Compound	Space group	Functional	Result
YZrGa4	I-4m2	r²SCAN	number of electrons in occupied 4d states per Y atom 2.1; barycentre of the filled part of the Y 4d band referenced to the Fermi energy -2.27 eV; number of electrons in occupied 4d states per Zr atom 3.0; barycentre of the filled part of the Zr 4d band referenced to the Fermi energy -1.68 eV; number of electrons in occupied 4s states per Ga atom 0.9; barycentre of the filled part of the Ga 4s band referenced to the Fermi energy -7.62 eV
Sr2Pt4AgIn3	P-4m2	r²SCAN	number of electrons in occupied 5p states per In atom 2.3; barycentre of the filled part of the In 5p band referenced to the Fermi energy -3.05 eV
ZnCuCo2Sc4	R-3m	r²SCAN	number of electrons in occupied 3d states per Zn atom 9.9; barycentre of the filled part of the Zn 3d band referenced to the Fermi energy -7.27 eV
Sn7Rh2La3	Cmmm	r²SCAN	number of electrons in occupied 5d states per La atom 2.2; barycentre of the filled part of the La 5d band referenced to the Fermi energy -2.30 eV; number of electrons in occupied 4f states per La atom 0.2; barycentre of the filled part of the La 4f band referenced to the Fermi energy -1.31 eV; number of electrons in occupied 4d states per Rh atom 8.5; barycentre of the filled part of the Rh 4d band referenced to the Fermi energy -2.60 eV
ScZrAgIn	F-43m	r²SCAN	number of electrons in occupied 5s states per In atom 1.2; barycentre of the filled part of the In 5s band referenced to the Fermi energy -6.14 eV; number of electrons in occupied 5p states per In atom 2.8; barycentre of the filled part of the In 5p band referenced to the Fermi energy -2.28 eV
C12H15F3N4O2Sn	P-1	r²SCAN+rVV10	number of electrons in occupied 2p states per F atom 5.6; centre of gravity of the occupied F 2p states with respect to the top of the valence band -3.00 eV
InAu3Ag2	Cmmm	r²SCAN	number of electrons in occupied 4d states per Ag atom 9.9; barycentre of the filled part of the Ag 4d band referenced to the Fermi energy -4.68 eV; number of electrons in occupied 5d states per Au atom 9.7; barycentre of the filled part of the Au 5d band referenced to the Fermi energy -4.57 eV; number of electrons in occupied 5s states per In atom 1.3; barycentre of the filled part of the In 5s band referenced to the Fermi energy -6.11 eV
InNa2O2F	Pmmn	r²SCAN	number of electrons in occupied 2p states per F atom 5.8; centre of gravity of the occupied F 2p states with respect to the top of the valence band -2.98 eV
AuCsH4	C2/c	r²SCAN	number of electrons in occupied 5p states per Cs atom 6.0; centre of gravity of the occupied Cs 5p states with respect to the top of the valence band -6.44 eV; number of electrons in occupied 5d states per Au atom 9.4; centre of gravity of the occupied Au 5d states with respect to the top of the valence band -2.62 eV; number of electrons in occupied 1s states per H atom 1.3; centre of gravity of the occupied H 1s states with respect to the top of the valence band -1.47 eV
TmPtGa	Pnma	r²SCAN	number of electrons in occupied 4p states per Ga atom 2.3; barycentre of the filled part of the Ga 4p band referenced to the Fermi energy -3.11 eV
Sc8CO4N3	R-3m	r²SCAN	number of electrons in occupied 2p states per N atom 4.2; barycentre of the filled part of the N 2p band referenced to the Fermi energy -4.54 eV
Ta4MoFe	P4/mmm	r²SCAN	number of electrons in occupied 5d states per Ta atom 4.0; barycentre of the filled part of the Ta 5d band referenced to the Fermi energy -2.20 eV; number of electrons in occupied 4d states per Mo atom 5.4; barycentre of the filled part of the Mo 4d band referenced to the Fermi energy -2.05 eV; number of electrons in occupied 3d states per Fe atom 6.8; barycentre of the filled part of the Fe 3d band referenced to the Fermi energy -2.11 eV